DFT results

Ca4B6O13 [I-43m]; DFT (r2SCAN); mass per unit volume: 2.93 g/cc; decomposition energy ΔEd (compound minus competing phases): 108 meV/atom; energy of cohesion: 6.43 eV per atom
CuGa3As2Te2 [P-4m2]; the study of doping limits (r²SCAN, against HSE06's band edges); upper limit of the Fermi level under n-type doping, measured down from the CBM: 0.25 eV; VBM-referenced Fermi energy at the hole-doping limit: -0.38 eV; minimum of the electron and hole doping limits: -0.38 eV
orthorhombic AlZnON [Pca2₁, orthorhombic]; r²SCAN+rVV10; average volume per atom: 10.9 Å3/atom
chalcopyrite CuTlSe₂; r²SCAN+rVV10; ΔHf: -0.28 eV per atom [experimental value: formation enthalpy -97.2 kJ/mol (298 K, EMF)]
orthorhombic InCdPS [I2₁2₁2₁, orthorhombic]; DFT (r2SCAN); mass per unit volume: 4.69 g/cc; decomposition energy ΔEd (compound minus competing phases): 56 meV/atom; energy of cohesion: 2.99 eV per atom
FeNbSe3 [P-31c]; r²SCAN+rVV10; theoretical energy gap: 0.00 eV
triclinic TaAl₆Lu₁₇O₃₆ [P1, triclinic]; DFT (r2SCAN); mass per unit volume: 8.77 g/cc; decomposition energy ΔEd (compound minus competing phases): 74 meV/atom; energy of cohesion: 7.04 eV per atom
chalcopyrite AlAgTe₂; G₀W₀@r²SCAN; theoretical difference between the direct and fundamental G0W0 band gaps without excitonic effects: 0.00 eV
tetragonal Be₂AuRu [P4/mmm, tetragonal]; DFT (r2SCAN); magnetization M: 0.00 μB/atom
triclinic MoZr₁₅O₃₂ [P1, triclinic]; DFT (r2SCAN); ΔHf: -3.61 eV per atom
rhombohedral LiGe₃AsTe₅ [R3m, rhombohedral]; r²SCAN+rVV10; mass per unit volume: 5.93 g/cc; decomposition energy ΔEd (compound minus competing phases): 43 meV/atom; energy of cohesion: 3.12 eV per atom
orthorhombic Ga₉Pt₂Y₃ [Immm, orthorhombic]; r²SCAN+rVV10; magnetization M: 0.00 μB/atom
monoclinic GdK₃F₆ [P2₁/c, monoclinic]; DFT (r2SCAN); ΔHf: -3.54 eV per atom
triclinic Ba₈Ge₇O₂₄C [P1, triclinic]; hybrid DFT (HSE06); theoretical energy gap: 5.00 eV
monoclinic Re₂ScO₆ [P2₁/c, monoclinic]; DFT (r2SCAN); ΔHf: -2.28 eV per atom
BeTe [F-43m], As on Te's site; the study of a defect (r²SCAN, against HSE06's band edges); mid-gap defect formation energy in the most favourable chemical-potential limit: -0.05 eV
Zn2Mo3O8 [P63mc], Al on Mo's site; the study of a defect (r²SCAN, against HSE06's band edges); mid-gap defect formation energy in the most favourable chemical-potential limit: 1.22 eV
orthorhombic V₃SiC [Cmcm, orthorhombic]; DFT (r2SCAN); magnetization M: 0.00 μB/atom
(101̄1)-oriented trigonal CaLi₂O₂ surface [P3̄m1, trigonal]; G₀W₀@r²SCAN, with the vacuum from r²SCAN (remark: about 0.3 eV less on a face of like energy); G0W0 ionization potential: 5.87 eV; EA (G0W0): -1.85 eV
tetragonal Nb₂₁S₈ [I4/m, tetragonal]; r²SCAN+rVV10; magnetization M: 0.00 μB/atom
monoclinic Sc₃Se₄ [C2/m, monoclinic]; r²SCAN+rVV10; ΔHf: -1.98 eV per atom
Ni3RuSi2 [Pmc21]; DFT (r2SCAN); mass per unit volume: 8.07 g/cc; decomposition energy ΔEd (compound minus competing phases): -10 meV/atom; energy of cohesion: 5.47 eV per atom; DOS(EF): 0.35 per eV per atom
orthorhombic MgK₂Se₂ [Ibam, orthorhombic]; r²SCAN+rVV10; average volume per atom: 30.4 Å3/atom
tetragonal Pd₄Nb₅P₄ [I4/m, tetragonal]; DFT (r2SCAN); compression modulus: 202 GPa
triclinic Tl₂GeS₃ [P1̄, triclinic]; hybrid DFT (HSE06); theoretical smallest direct gap: 2.65 eV
InSiS3 [R-3]; DFT (r2SCAN); average volume per atom: 22.8 Å3/atom
monoclinic Ni₃Si₄ [C2/m, monoclinic]; DFT (r2SCAN); compression modulus: 173 GPa
RuIr [P-6m2]; DFT (r2SCAN); mass per unit volume: 17.58 g/cc; decomposition energy ΔEd (compound minus competing phases): 21 meV/atom; energy of cohesion: 6.74 eV per atom; DOS(EF): 0.88 per eV per atom
monoclinic W₃CaO₉ [P2₁/m, monoclinic]; r²SCAN+U; maximum local magnetic moment: 0.68 μ_B; saturation magnetisation μ_0M_s: 0.14 T; Fermi-level spin polarization magnitude: 97 %; min(E_non-FM) − EFM: 9 meV per magnetic atom
La2CuAl [P21/m]; DFT (r2SCAN); compression modulus: 51 GPa
cubic AlW₃V₄ [Im3̄m, cubic]; DFT (r2SCAN); ΔHf: -0.16 eV per atom
(1 1 1)-oriented monoclinic Nb₅TiC₆ surface [C2/m, monoclinic], sites: 1; RPA, on RPBE's structures; RPA adsorption energy of Cl: -1.99 eV